Computed values

At the r2SCAN+rVV10 level, AuSb3S in P21/m shows a principal component of the electric field gradient at the sulfur site of -7.26 ×10²¹ V/m², an asymmetry parameter of the electric field gradient at S of 0.44, a S quadrupolar coupling magnitude of 12.2 MHz and a S NQR frequency ν$_{NQR}$ (highest line) of 6.29 MHz.
According to r2SCAN+rVV10, NH$_{4}$Sb(PO$_{4}$)F·H$_{2}$O in P$\bar{1}$ has a principal component of the electric field gradient at the nitrogen site of 0.40 ×10²¹ V/m², an asymmetry parameter of the electric field gradient at N of 0.73, a N quadrupolar coupling magnitude of 0.197 MHz, a N NQR frequency ν$_{NQR}$ (highest line) of 0.183 MHz, a principal component of the electric field gradient at the antimony site of -29.0 ×10²¹ V/m² and an asymmetry parameter of the electric field gradient at Sb of 0.00.
According to r2SCAN, Ti5Si3N in P63/mcm has a principal component of the electric field gradient at the silicon site of -4.07 ×10²¹ V/m², an asymmetry parameter of the electric field gradient at Si of 0.99, a principal component of the electric field gradient at the nitrogen site of -1.52 ×10²¹ V/m², an asymmetry parameter of the electric field gradient at N of 0.00, a N quadrupolar coupling magnitude of 0.752 MHz and a N NQR frequency ν$_{NQR}$ (highest line) of 0.564 MHz.
According to r2SCAN, ScMg$_{3}$Pd$_{3}$ in R3m has a principal component of the electric field gradient at the scandium site of 4.02 ×10²¹ V/m², an asymmetry parameter of the electric field gradient at Sc of 0.00, a Sc quadrupolar coupling magnitude of 21.4 MHz, a Sc NQR frequency ν$_{NQR}$ (highest line) of 4.59 MHz, a principal component of the electric field gradient at the magnesium site of 1.95 ×10²¹ V/m² and an asymmetry parameter of the electric field gradient at Mg of 0.16.